DFT results

Within optB88-vdW//rev-vdW-DF2, NH₂NH(ads) → NH₂N(ads) + H(ads) on the Cu(111) surface (remark: the same calculation in rev-vdW-DF2 missed its lab check) is found to have an Ea from the adsorbed reactant of 1.54 eV.
Cl substituting for Ti at the metastable form of the coincidence interface of C54 TiSi2(001) with N-terminated wurtzite AlN(000-1) (one solute atom per 0.79 nm², matched at 4:9 surface cells, rotated by 0.1°, AlN strained by 2.5% and 1.9%, with a the shortest axis and c the longest) was studied in r²SCAN (remark: not checked against measurements; an idealized interface, with no sites tried inside the AlN; the clean interface may be only metastable), where its impurity segregation energy at the most favourable site with respect to a substitutional lattice site in bulk TiSi₂ (negative = exothermic) equals -4.25 eV.